compound & symmetry & system & method & remark & result \\
\hline
zinc(II) oxide (ZnO) & P6$_{3}$mc, #186 & sulfur on the oxygen site at the (10$\bar{1}$0) inversion domain boundary (IDB*), charge state 0 & PBEsol on r2SCAN geometries & not checked against measurements & segregation energy at the site closest to the fault plane (negative = bound) 0.060 eV; segregation energy at the lowest-energy site near the fault (negative = bound) -0.006 eV \\
In-Ga-Zn oxide (amorphous, 2:2:1 metal atomic ratio) & - & O atom (bonded to 2 In and 1 Ga; 3.15 Å from the defect) at interstitial H (charge -1; as H on metal; nearest metals In at 1.9 Å, In at 1.9 Å, Zn at 3.0 Å, Ga at 3.3 Å and In at 3.4 Å) & r2SCAN & not checked against measurements; a learned potential made the glass; usually not the lowest form at this charge; without the cell's charged background, about 0.2 eV higher per unit of positive charge; with the core hole its sign may differ & initial-state chemical shift of the O 1s binding energy from its mean in the defect-free film -0.31 eV; initial-state O 1s core-level binding energy shift relative to the same atom in the defect-free structure -0.12 eV \\
SiCl$_{3}$OH* dissociation to SiCl$_{2}$OH* + Cl* over the Ru/Si-terminated CsCl-type RuSi(110) slab & - & - & rev-vdW-DF2 & this method missed its lab check & transition-state energy relative to the adsorbed reactant 0.75 eV; E$_{a}$,app (from the gas-phase reactant) 0.18 eV \\
Co(CH2CHCH)(CO)3 adsorbed on Al/Co-terminated CoAl(110) & - & - & r2SCAN+rVV10//rev-vdW-DF2 & the same calculation in rev-vdW-DF2 missed its lab check; the energy of spin polarization is rev-vdW-DF2's; the program warned about an electronic state; some starts fell apart, so it may be short-lived; the slab's lower magnetic state isn't used & ΔE$_{form}$ (ref. Co(s), CH$_{4}$(g), H$_{2}$O(g), H$_{2}$(g)) 7.10 eV \\
adsorbate-free Ge(100) with buckled Ge-Ge dimers in a p(2×2) arrangement & - & F atom (in F2N; bonded to N; one of 2 alike) of reacted NF3 (split into F2N (on Ge) and F (on Ge)), adsorbed at a surface density of 0.78 × 10¹⁴ per cm² & r2SCAN ΔSCF on r2SCAN+rVV10 geometries & not checked against measurements; other products may be lower; less sure, as electrons probably drifted into a level that the hole pulls down & ΔBE(F 1s) vs. F bonded to N in NF$_{3}$(g) -4.47 eV; screening contribution to the F 1s binding energy shift with respect to F bound to N in gaseous NF$_{3}$ -2.83 eV \\
amorphous MoO$_{3}$ with 4.1 OH/nm² (model of the native oxide on Mo) & - & reaction Hf(MeCp)2Me(OMe) → Hf(MeCp)2(OMe)* + Me* (Hf(MeCp)2Me(OMe) = methoxo(methyl)bis(methylcyclopentadienyl)hafnium), supercell area of 1.46 nm² & optB88-vdW//r2SCAN+rVV10 & not checked against measurements; one patch of a glass that a learned potential made & E(adsorbed products) − E(separated reactants) -2.22 eV \\
HZO (HfZrO$_{4}$) & Pc, #7 & $\mathrm{C_{i}}$ migration, an ordered alloy, path: the lowest for long-range travel along one line, charge +4 & PBEsol & a rival form or path lies close; not checked against measurements & lowest principal value of the elastic dipole difference, saddle point minus orientation-averaged ground state (positive = expansive) -9.6 eV; ΔP$_{2}$ (ΔP$_{1}$ ≤ ΔP$_{2}$ ≤ ΔP$_{3}$), principal values of the saddle-point elastic dipole minus the orientation-averaged ground-state dipole, positive = expansive -7.6 eV; largest principal value of the saddle-point elastic dipole tensor relative to the orientationally averaged ground-state dipole tensor (positive for lattice expansion) 6.6 eV \\
gaseous Ir(PH3) & - & name: (phosphine)iridium & binary-encounter-Bethe (BEB) theory on Hartree-Fock orbitals with an ωB97M-V threshold & not checked against measurements; Hartree-Fock's electronic state may differ from DFT's & peak total electron-impact ionisation cross-section 12.1 Å²; electron energy at which the ionization cross section peaks 62 eV \\
a regular Ga-O bond near the interface of amorphous Al2O3 on β-Ga2O3(-201) & - & 1.8 Å into the β-Ga2O3 from interface 1, total charge 0, reaction: Ga-O + H2 → Ga-H + H-O & HSE06 & one path at one site in one model; not checked against measurements & transition-state energy relative to the isolated neutral site and gas-phase H$_{2}$ 3.36 eV \\
oxygen vacancy in amorphous In–Ga–Zn–O (In:Ga:Zn = 3:2:1) & - & mean over samples & DD-PBE0 & a learned potential made the glass; not checked against measurements & energy of the conduction band minimum relative to the (+2/0) transition level, between each charge state's most favourable site 0.16 eV \\
molybdenum (110) surface with adsorbed CN & - & A = 1.12 nm² & rev-vdW-DF2 & the surface itself rearranges; a forced packing, past saturation & Φ(θ = 8.0 nm⁻²) 6.23 eV; mean Bader charge per adsorbate at 8.0 per nm² -1.06 e \\
Si–O bond cleavage in Si(OSiH$_{3}$)F$_{2}$-OSiH$_{3}$ (a cluster model of SiO$_{2}$) by H$_{2}$F$_{3}$⁻ in aqueous solution & - & associative pathway, 3 additional explicit waters, etchant concentration 1 mol/L & PBE0-D3(BJ)/SMD//B3LYP-D4 & this method missed its lab check; in ωB97M-V/SMD it lies below a neighboring minimum, so is no barrier from that side & Gibbs free energy of TS3 (H transfer) relative to the separated reactants at 25 °C 10.7 kJ/mol \\
Si-C hydrolysis step in acidic wet etching of low-k OSG (modeled by the SiF$_{3}$-CH$_{3}$ cluster) with aqueous H$_{3}$O⁺ & - & associative pathway, 6 additional explicit waters, etchant concentration 1 mol/L & PBE0-D3(BJ)/SMD//B3LYP-D4 & this method missed its lab check; probably too high, as the hydronium must stay beside the bond & relative Gibbs energy of the pre-reactive complex (25 °C, separated reactants as zero) 33.1 kJ/mol; relative Gibbs energy of TS1 (Si-O bond forming and H transfer, 25 °C, separated reactants taken as zero) 55.9 kJ/mol; Gibbs energy of the addition intermediate at 25 °C measured from the isolated reactants 52.7 kJ/mol; ΔG‡(TS2) with respect to the separated reactants for Si–C scission with H transfer at 25 °C 153.1 kJ/mol; Gibbs energy ΔG of the post-reactive complex relative to the reactants at infinite separation (25 °C) -48.5 kJ/mol \\
hexagonal lanthana & P$\bar{3}$m1, #164 & $\mathrm{Hf_{La}}$, most stable configuration of each charge state & DD-r2SCAN & not checked against measurements & relaxation volume of the defect with charge +1, electron chemical potential at the VBM -2.0 Å3; Ω$_{rel}$ for q = +1 with E$_{F}$ at the conduction-band minimum -1.5 Å3; strain derivative of the defect formation energy, dE_f/dε, for biaxial tension in the (001) plane, q = +1, E$_{F}$ at the VBM 176 meV/%; strain sensitivity of the defect formation energy under [100] uniaxial tensile stress, signed minimum over orientations (q = +1, Fermi level at VBM) 34 meV/%; upper limit over orientations of the formation energy vs. tensile strain slope, uniaxial stress along [100], charge +1, Fermi energy at the valence band edge 34 meV/% \\
diamond cubic silicon & - & $\mathrm{Nb_{Si}}$, most stable configuration of each charge state & HSE06 & - & lowest principal value of the force dipole tensor at defect charge q = 0 (positive when it dilates the crystal) 5.2 eV; intermediate eigenvalue of the elastic dipole tensor in charge state 0 (positive for lattice expansion) 5.2 eV; highest principal component of the elastic dipole tensor, P$_{max}$ (charge state 0, positive for expansion of the host) 8.3 eV \\
CsCl-type LiPb & - & (110) surface orientation, in-plane transport direction orthogonal to [001], no grain boundaries, purely diffuse surface scattering & PBEsol + a Boltzmann size-effect model & not checked against measurements; its bulk resistivity comes from a calculation that missed its lab check; the phonons aren't converged; the lattice has imaginary phonons at 295 K in one or more functionals & ρ$_{film}$ (5 nm, 295 K) 28.3 micro-ohm cm; ρ$_{film}$ (10 nm, 295 K) 19.9 micro-ohm cm; ρ$_{film}$ (20 nm, 295 K) 15.9 micro-ohm cm \\
wurtzite Al0.75Sc0.25N with Zn on 2.08% of the cation sites and O on 2.08% of the anion sites & - & stress-free, one quasi-random Al35Sc12ZnN47O cell & HSE06 & the same calculation in r2SCAN+rVV10 missed its lab check & k$_{t}$^2 16.5 % \\
clean TiN(100) surface & - & O atom (in C3H5O2; bonded to C, and to Ti of the surface; one of 2 alike) of reacted EtCOOH (split into C3H5O2 (on Ti) and H (on Ti)), adsorbed at a surface density of 0.86 × 10¹⁴ per cm² & PBEsol ΔSCF on r2SCAN+rVV10 geometries & its lab check passed, but had no case like this; other products may be lower & E$_{B}$(O 1s) (E$_{F}$ = 0, calibrated to one experimental line) 531.97 eV \\
Ru(0001) with 1 ML of H in fcc hollow sites & - & reaction aniline → NHPh* + H* (by N-H scission), in-plane cell area 1.01 nm², pressure of the gas 10 Pa & transition-state theory on rev-vdW-DF2//r2SCAN+rVV10 & this method missed its lab check on sticking probabilities; assumes that the H is carried off & base-10 logarithm of the per-site net rate in s⁻¹ at 150 °C, assuming no competing reactions -14.2; base-10 logarithm of the per-site net rate in s⁻¹ at 250 °C, assuming no competing reactions -11.6; base-10 logarithm of the per-site net rate in s⁻¹ at 350 °C, assuming no competing reactions -9.8; base-10 logarithm of the per-site net rate in s⁻¹ at 450 °C, assuming no competing reactions -8.5 \\
Y,Ta-codoped polar orthorhombic HfO$_{2}$ (Pca2₁) with 6.25% Y and 6.25% Ta on the cation sites & - & (001) film with ε$_{xx}$ = ε$_{yy}$ = -2% in the film plane, one quasirandom Hf$_{28}$Y$_{2}$Ta$_{2}$O$_{64}$ supercell, monodomain, index 1 for the long axis, index 3 for the polarization direction relative to fluorite & r2SCAN & not checked against measurements & C11 457 GPa; C22 422 GPa; C33 431 GPa; C23 154 GPa; C13 141 GPa; C12 197 GPa \\
cubic SiC (3C, F-43m) doped with 7.6×10²⁰ cm⁻³ Te (1.56% of the Si sites) & - & periodic dopants in charge state q = 0, undoped lattice parameters from r2SCAN, w/o SOC & TASK on r2SCAN geometries & the same calculation in HSE06 missed its lab check & computed ΔE$_{g}$ on doping (host-like band edges) -0.117 eV \\
Bi impurity at the coincidence-matched Cu(111)/Ta(110) (bcc) heterointerface & - & substituting on the most open Cu site, one solute atom per 0.78 nm², matched at 14:10 surface cells, rotated by 10.2°, Ta strained by 3.1% and -2.7% & r2SCAN & not checked against measurements; an idealized interface, with no sites tried inside the Ta & dopant or impurity segregation energy, bulk Cu substitutional site as zero (negative if trapped) -0.64 eV \\
gas-phase dissociative ionization e⁻ + SiH3Et → SiH3⁺ + C2H5 + 2 e⁻ & - & - & PBE0-D3(BJ)//ωB97X-D3(BJ) & not checked against measurements & 0 K thermochemical threshold energy 11.65 eV \\
Sn-doped 4H-SiC (P6₃mc, 0.781% of C sites substituted, 3.8×10²⁰ cm⁻³) & - & neutral dopants periodically arranged on hexagonal sites (4 Si neighbors, symmetry 3m), undoped lattice constants from r2SCAN, SOC omitted & r2SCAN & not checked against measurements; another form is close in energy, and other methods may prefer it & scattering potential of the dopant for conduction electrons (product of cell volume and r.m.s. matrix element, wave vector change 1.18 Å⁻¹, 0.00 eV from the band edge) 99 eV Å³ \\